Calculated properties

[r2SCAN] PaRu₂Ga (space group No. 194): magnetization M = 0.00 Bohr magnetons per atom